First-principles data

## Mg$_2$Cd$_2$S$_3$Te (R3m)
PBEsol results
compression modulus: 52 GPa

## tetragonal TaMoRu5Co (I4mm, no. 107)
SevenNet-0 (machine-learned potential) results
compression modulus: 260 GPa

## InBPSb (P3m1)
HSE06 results
compression modulus: 78 GPa

## TaSn3S8 (C2/m)
rVV10 results
compression modulus: 36 GPa

## HfFeB$_4$ (Cmmm)
PBEsol results
compression modulus: 280 GPa

## HfSb$_3$ (Cmcm)
PET-OMat-S (machine-learned potential) results
compression modulus: 82 GPa

## CoBiS2 (C2/m)
r2SCAN results
compression modulus: 94 GPa

## K$_2$Sn$_3$Te$_5$ (C2/m)
SevenNet-l3i5+D3(BJ) (machine-learned potential) results
compression modulus: 21 GPa

## Ti$_2$InAl (P4/mmm)
PBEsol results
compression modulus: 114 GPa

## BaRhSbO6 (P312)
SevenNet-l3i5 (machine-learned potential) results
compression modulus: 80 GPa

## LaNiRuGe$_2$ (I-4m2)
SevenNet-l3i5 (machine-learned potential) results
compression modulus: 105 GPa

## ScAg$_2$Zn (P4mm)
PBEsol results
compression modulus: 99 GPa

## PtZnIn (F-43m)
PBEsol results
compression modulus: 114 GPa

## Ba$_4$Se$_3$Te (I4/mmm)
PBEsol results
compression modulus: 38 GPa

## MgCdTeSe (Cc)
MACE-MPA-0 (machine-learned potential) results
compression modulus: 38 GPa

## W$_2$Ru$_2$Cu$_3$Ni (Fmmm)
PBEsol results
compression modulus: 258 GPa

## Co7Ni2 (P-31m)
PBEsol results
compression modulus: 240 GPa

## RuCu4Ni4 (I4/mmm)
PBEsol results
compression modulus: 207 GPa

## Zr8SnSi3Ge4 (Cm)
PET-OMat-S (machine-learned potential) results
compression modulus: 121 GPa

## Ti$_3$WCo$_2$ (P4/mmm)
EAM (force field) results
compression modulus: 152 GPa

## Mn$_2$Fe$_2$Co (R3m)
r2SCAN results
compression modulus: 309 GPa

## M-YNbO$_4$
PBEsol results
compression modulus: 155 GPa

## TiNiCuAl (F-43m)
PET-OMat-S (machine-learned potential) results
compression modulus: 147 GPa

## TaVPd$_{10}$ (C2/m)
SevenNet-0 (machine-learned potential) results
compression modulus: 170 GPa